{"formula": "Ta4ZnAlN2", "sg": "P-6m2, hexagonal", "case": "at the lattice parameters of V4ZnAlN2", "xc": "r2SCAN", "mean density of states in a window of roughly ±0.2 eV centred on EF [states/eV per atom]": 0.379}
{"formula": "RuSi2", "sg": "Fm-3m, cubic", "xc": "HSE06", "mean density of states in a window of roughly ±0.2 eV centred on EF [states/eV per atom]": 0.624, "average vF [10⁵ m/s]": 6.571}
{"formula": "MgScPt", "sg": "Cmcm, orthorhombic", "case": "(001)-plane biaxial strain: -4.5%, cell clamped out of plane", "xc": "MN12-SX", "mean density of states in a window of roughly ±0.2 eV centred on EF [states/eV per atom]": 0.442}
{"formula": "InAl2", "sg": "I4/mmm, tetragonal", "xc": "optB86b-vdW", "mean density of states in a window of roughly ±0.2 eV centred on EF [states/eV per atom]": 0.452}
{"formula": "NbZr2", "sg": "P6/mmm, hexagonal", "case": "at the lattice parameters of HfZr2", "xc": "r²SCAN+D3(BJ)-ATM", "mean density of states in a window of roughly ±0.2 eV centred on EF [states/eV per atom]": 1.292, "average vF [10⁵ m/s]": 3.299}
{"formula": "Pd3Cu2Ge", "sg": "Cmmm, orthorhombic", "xc": "r²SCAN+SOC", "mean density of states in a window of roughly ±0.2 eV centred on EF [states/eV per atom]": 0.259}
{"formula": "In4SSe", "sg": "C2/m", "case": "+2% biaxial strain in the (001) plane", "xc": "LDA", "mean density of states in a window of roughly ±0.2 eV centred on EF [states/eV per atom]": 0.289}
{"formula": "LaPtAlSi2", "sg": "I4mm, tetragonal", "xc": "HSE06", "mean density of states in a window of roughly ±0.2 eV centred on EF [states/eV per atom]": 0.274}
{"formula": "NiCu2Sn4", "sg": "C2/m, monoclinic", "case": "[001] axis strained uniaxially by +1%", "xc": "r2SCAN", "mean density of states in a window of roughly ±0.2 eV centred on EF [states/eV per atom]": 0.334, "ΔE vs. the undeformed cell [meV/atom]": 0.638, "tension-positive uniaxial stress [GPa]": 1.011}
{"formula": "CaSn2", "sg": "Fd-3m, cubic", "xc": "PBEsol", "remark": "doubtful", "mean density of states in a window of roughly ±0.2 eV centred on EF [states/eV per atom]": 0.216}
{"formula": "Au3Pd2", "sg": "Immm, orthorhombic", "xc": "HSE06", "mean density of states in a window of roughly ±0.2 eV centred on EF [states/eV per atom]": 0.226}
{"formula": "W3Rh2Pt", "sg": "P4/mmm, tetragonal", "xc": "HSE06", "mean density of states in a window of roughly ±0.2 eV centred on EF [states/eV per atom]": 0.347, "Hill shear modulus [GPa]": 184.1, "E_VRH [GPa]": 465.7, "elastic stiffness constant C11 [GPa]": 706.2, "elastic stiffness constant C12 [GPa]": 85.56, "elastic stiffness constant C13 [GPa]": 206.1}
{"formula": "MoPt2", "sg": "Fd-3m, cubic", "xc": "LDA", "remark": "doubtful", "mean density of states in a window of roughly ±0.2 eV centred on EF [states/eV per atom]": 0.607}
{"formula": "HfNb3CN3", "sg": "Pm-3m, cubic", "xc": "HSE03", "mean density of states in a window of roughly ±0.2 eV centred on EF [states/eV per atom]": 0.446, "Hill shear modulus [GPa]": 171.8, "E_VRH [GPa]": 437.4, "elastic stiffness constant C11 [GPa]": 627.7, "elastic stiffness constant C12 [GPa]": 168.6, "elastic stiffness constant C44 [GPa]": 141.3}
{"formula": "CeNi2B2C", "sg": "I4/mmm, tetragonal", "xc": "r²SCAN-L", "mean density of states in a window of roughly ±0.2 eV centred on EF [states/eV per atom]": 1.046}
{"formula": "Sc2GeO", "sg": "P6_3/mmc, hexagonal", "xc": "MS-PBEl", "mean density of states in a window of roughly ±0.2 eV centred on EF [states/eV per atom]": 0.470}